Computed values

HSE06 gives Ag₂Sr₇O₁₂ in R32 a calculated minimum direct band gap of 2.33 eV.

HSE06 predicts that HgMg₂S₂Br₂ in C2/m has a calculated minimum direct band gap of 3.68 eV, a ρ of 4.18 g/cm3 and a formation energy with respect to competing phases of 11 meV per atom.

HSE06 gives CaYO(BO3) in Pnma a calculated minimum direct band gap of 6.06 eV.

HSE06 predicts that SnAlCsO₄ in P2₁ has a calculated minimum direct band gap of 4.23 eV and a bandgap calculated with spin–orbit coupling (SOC) of 4.23 eV.

rev-vdW-DF2 gives Sc2CCl2 in R-3m a calculated minimum direct band gap of 1.10 eV.

HSE06 predicts that ZrZnSe₂S in P-3m1 has a calculated minimum direct band gap of 1.91 eV and a bandgap calculated with spin–orbit coupling (SOC) of 1.13 eV.

HSE06 gives NbCu₂CsO₄ in I4/mcm a calculated minimum direct band gap of 3.64 eV.

HSE06 gives Sn₂Bi₂Se₅ in P2₁/m a calculated minimum direct band gap of 1.00 eV.

HSE06 gives SrSi₄O₉ in C2/m a calculated minimum direct band gap of 6.69 eV.

HSE06 gives chalcopyrite AlGaAs₂ a calculated minimum direct band gap of 2.08 eV, a ρ of 4.46 g/cm3 and a formation energy with respect to competing phases of 4 meV per atom.

HSE06+D3 gives YRbSeS in R3m a calculated minimum direct band gap of 3.61 eV, a bandgap calculated with spin–orbit coupling (SOC) of 2.69 eV, a ρ of 4.32 g/cm3 and a formation energy with respect to competing phases of 5 meV per atom.

HSE06 gives MgCu₂SiS₄ in I-4 a calculated minimum direct band gap of 3.17 eV, a ρ of 3.36 g/cm3 and a formation energy with respect to competing phases of 10 meV per atom. Experimentally, MgCu2SiS4 (orthorhombic, Pmn21) has a band gap of 3.2 eV. Experimentally, MgCu2SiS4 (phase not stated) has a density of 3.392 g/cm³ (X-ray density, orthorhombic).

HSE06+D3 gives InCd₂AgSe₄ in I-42m a calculated minimum direct band gap of 1.25 eV, a bandgap calculated with spin–orbit coupling (SOC) of 1.17 eV, a ρ of 5.80 g/cm3 and a formation energy with respect to competing phases of 1 meV per atom.

HSE06 predicts that HfBa₂O₄ in I4/mmm has a calculated minimum direct band gap of 5.05 eV and a bandgap calculated with spin–orbit coupling (SOC) of 4.84 eV.

HSE06 predicts that HfCaSiO₅ in C2/c has a calculated minimum direct band gap of 6.73 eV.

HSE06 gives Ra3BaSrO(O2)4 in P4/nmm a calculated minimum direct band gap of 3.93 eV.

HSE06 gives AlMg₂LiTe₄ in I-4 a calculated minimum direct band gap of 3.01 eV.

HSE06 predicts that Cd₅Hg₅Te₂S₈ in C2 has a calculated minimum direct band gap of 0.69 eV.

HSE06 gives GaAsSe in Pbam a calculated minimum direct band gap of 2.08 eV and a bandgap calculated with spin–orbit coupling (SOC) of 2.03 eV.

HSE06 predicts that YRbTe₄ in P4/nbm has a calculated minimum direct band gap of 1.59 eV and a bandgap calculated with spin–orbit coupling (SOC) of 0.64 eV.

HSE06 predicts that Mg2InAsTe2 in Cmc21 has a calculated minimum direct band gap of 2.32 eV and a bandgap calculated with spin–orbit coupling (SOC) of 2.12 eV.

HSE06 predicts that Sr₃TlNaO₄ in R-3m has a calculated minimum direct band gap of 2.92 eV and a bandgap calculated with spin–orbit coupling (SOC) of 2.75 eV.

r2SCANh gives K₂NiC₄N₄ in P2₁/c a calculated minimum direct band gap of 4.36 eV, a ρ of 1.87 g/cm3 and a formation energy with respect to competing phases of 88 meV per atom. In the lab, it shows a density of 1.875 g/cm³.

HSE06 gives InLaSrS₄ in Pmc2₁ a calculated minimum direct band gap of 2.67 eV and a bandgap calculated with spin–orbit coupling (SOC) of 2.62 eV.

HSE06 predicts that SrCs₂SiO₄ in P2₁/m has a calculated minimum direct band gap of 5.26 eV.

HSE06 predicts that ZnInO₄B in Pnma has a calculated minimum direct band gap of 3.81 eV.

HSE06 predicts that NiBi₂O₄ in P2₁/c has a calculated minimum direct band gap of 3.13 eV.

HSE06 predicts that Ac₂O₂S in P-3m1 has a calculated minimum direct band gap of 4.29 eV and a bandgap calculated with spin–orbit coupling (SOC) of 4.05 eV.

HSE06 gives SnAl₂F₈ in P2/c a calculated minimum direct band gap of 6.28 eV.

HSE06 predicts that InZn₈LiSe₇S₃ in P2/m has a calculated minimum direct band gap of 2.44 eV.

HSE06 predicts that potassium bismuthate in Fd-3m has a calculated minimum direct band gap of 1.09 eV.

HSE06 predicts that Al₃LaO₆ in C2/c has a calculated minimum direct band gap of 5.79 eV, a ρ of 4.01 g/cm3 and a formation energy with respect to competing phases of 83 meV per atom.